Simulation summary

HSE06 run on an O vacancy with added NH near the interface of amorphous HfO2 on amorphous InGaZn4O7, 0.6 Å into the amorphous InGaZn4O7 from interface 1 (remark: one site in one model; a metastable level; the glass itself may hold the carrier; the passivant doesn't stay bonded at the defect; includes a wider rearrangement of the stack; this method missed its lab check) finished: (+4/+3) charge transition level above the a-InGaZn4O7 VBM = 1.49 eV
HISS run on near-interfacial V_O defect with one N atom added, a-Al2O3 on a-InGaZn4O7, a-Al2O3 side of interface 1, d = 1.9 Å (remark: one site in one model; a metastable level in HSE06; includes a wider rearrangement of the stack; the same calculation in HSE06 missed its lab check) finished: (+4/+3) charge transition level above the a-InGaZn4O7 VBM = 2.43 eV